First-principles data

r²SCAN predicts that Ca2Sn3O8 [C2/m] has a density of 5.20 g/cm³, an energy above competing phases of 17 meV/atom and a cohesive energy of 5.16 eV/atom. r²SCAN gives WBe12 [I4/mmm] a density of 4.47 g/cm³, an energy above competing phases of -30 meV/atom, a cohesive energy of 4.23 eV/atom and a states at Fermi level of 0.09 per eV per atom. rev-vdW-DF2 predicts that BiInSe3 [Cmc21] has a density of 6.62 g/cm³ and an energy above competing phases of 22 meV/atom. r²SCAN+rVV10 predicts that CaMg2Bi2 [P-3m1] has a density of 5.66 g/cm³ and a cohesive energy of 2.89 eV/atom. Experimentally, it has a density of 5.8 g/cm³ (Al2CaSi2 type, direct density measurement). r²SCAN gives LaIr5 [P6/mmm] a density of 17.11 g/cm³, an energy above competing phases of 81 meV/atom, a cohesive energy of 6.90 eV/atom and a states at Fermi level of 1.24 per eV per atom. r²SCAN predicts that MnFeSi2 [Immm] has a density of 5.64 g/cm³, an energy above competing phases of 103 meV/atom, a cohesive energy of 4.54 eV/atom and a states at Fermi level of 0.45 per eV per atom. r²SCAN predicts that Zr4AsTe5 [R-3m] has a density of 6.32 g/cm³, an energy above competing phases of 84 meV/atom, a cohesive energy of 4.75 eV/atom and a states at Fermi level of 0.45 per eV per atom. r²SCAN predicts that ScSb2 [I4/mcm] has a density of 6.39 g/cm³, an energy above competing phases of 160 meV/atom, a cohesive energy of 3.63 eV/atom and a states at Fermi level of 0.61 per eV per atom.